PET-OMAD-S (machine-learned potential) predicts that the (001) face of rock-salt aluminium arsenide (15.9 Å film) has a surface energy of 0.45 J/m².
PBE predicts that MnCdV₂O₇ (space group C2) has a net magnetic moment μ of 0.45 Bohr magnetons per atom.